First-principles data

DFT-PBEsol predicts that CoPd5 [#65] has a total magnetic moment per atom of 0.61 Bohr magnetons per atom.
HISS predicts that Mn2Ni3Pd3 [#47] (remark: doubtful: it relaxed to a cell whose proportions differ from the given one's by over 8%) has a DOS near EF (about ±0.2 eV) of 0.224 states/eV per atom, a spin polarisation near the Fermi level of -3.75 % and a largest local magnetic moment (spin contribution) of 4.471 Bohr magnetons.
hybrid DFT (HSE06) gives AlCr4 [#87] an E_f of 0.75 eV per atom.
MACE-MPA-0 (machine-learned potential) predicts that AuPd3 [Cmmm] (at 3 GPa) has a cell volume per atom of 15.8 Å³/atom.